Within r²SCAN, La2BrCl2 (C2/m, no. 12) is found to have a formation energy of -2.10 eV per atom.

Rb2Sb4S7 (P21/c) was studied in r²SCAN+rVV10, where its formation energy equals -0.66 eV per atom.

SiO2 (I-4m2, no. 119) was studied in GGA-PBEsol, where its formation energy equals -2.83 eV per atom. Experimentally, SiO2 (tridymite) has a formation enthalpy of -217.1 kcal/mol.

Within r²SCAN, ZrY2CaO6 (Ibca, no. 73) is found to have a formation energy of -3.71 eV per atom.

RbNaNi2F6 (P4mm) was studied in r²SCAN+U, where its formation energy equals -2.60 eV per atom.

Within r²SCAN, Cs2SiF6 (P-3m1, no. 164) is found to have a formation energy of -3.42 eV per atom. When Cs2SiF6 (Fm-3m) is measured, the formation enthalpy is -2801 kJ/mol, or -3.226 eV/atom (298 K).

Within GGA-PBE, Fe2ScGe2 (I4/mmm, no. 139) is found to have a formation energy of -0.38 eV per atom.

CsAu3SbP (R3m) was studied in HSE, where its formation energy equals -0.35 eV per atom.

Within r²SCAN+rVV10, zircon VScO4 is found to have a formation energy of -3.18 eV per atom.

Al3Li (P63/mmc, no. 194) was studied in r²SCAN, where its formation energy equals -0.06 eV per atom.

Within r²SCAN, LiSn2P2 (P-3m1) is found to have a formation energy of -0.20 eV per atom.

Ba2PdWO6 (Fm-3m) was studied in GGA-PBE, where its formation energy equals -2.15 eV per atom.

NiYSb (F-43m, no. 216) was studied in r²SCAN, where its formation energy equals -0.99 eV per atom.

Within optB86b-vdW, Au2K2P2Se6 (C2/m, no. 12) is found to have a formation energy of -0.45 eV per atom.

Within r²SCAN, Mn6VGe6 (Immm, no. 71) is found to have a formation energy of -0.11 eV per atom.

Within r²SCAN+rVV10, K2CuAuBr6 (I4/m) (no spin) is found to have a formation energy of -0.98 eV per atom.

CaBeO2 (I-42d) was studied in r²SCAN, where its formation energy equals -2.92 eV per atom.

Within r²SCAN+rVV10, RbAuZrTe3 (P21/m) is found to have a formation energy of -0.92 eV per atom.

Ti2InB2 (P-6m2) was studied in GGA-PBE, where its formation energy equals -0.74 eV per atom.

Within GGA-PBE, orthorhombic Co2C is found to have a formation energy of 0.20 eV per atom. In experiments on Co2C (Pnnm), the formation enthalpy is 0.058 eV/atom (298 K).

ScRb2SbS4 (R-3m, no. 166) was studied in r²SCAN+rVV10, where its formation energy equals -1.39 eV per atom.

Within r²SCAN+U, Rb2MnBr4 (I4/mmm) is found to have a formation energy of -1.70 eV per atom.

SnRhTa (F-43m, no. 216) was studied in r²SCAN, where its formation energy equals -0.52 eV per atom.

Nb3CuS6 (P3m1, no. 156) was studied in r²SCAN, where its formation energy equals -1.13 eV per atom.

CuBe3AlSe5 (P1) was studied in r²SCANh, where its formation energy equals -0.89 eV per atom.

CoRbCs2F6 (Fm-3m, no. 225) (ISPIN = 1) was studied in r²SCAN+U, where its formation energy equals -2.75 eV per atom.

Fe2SrF6 (Fddd, no. 70) was studied in r²SCAN+U, where its formation energy equals -3.05 eV per atom.

Within r²SCAN, Ir2SmP2 (C2, no. 5) is found to have a formation energy of -1.09 eV per atom.

Ga3Na2 (I4/mmm, no. 139) was studied in r²SCAN+rVV10, where its formation energy equals -0.15 eV per atom.

Within r²SCAN, CoMnThSi2 (I4/mmm, no. 139) is found to have a formation energy of -0.65 eV per atom.

NH3BH3 (Pmn21, no. 31) was studied in r²SCAN+rVV10, where its formation energy equals -0.31 eV per atom.

Ba8Rh7 (Pm-3m) was studied in r²SCAN, where its formation energy equals 0.03 eV per atom.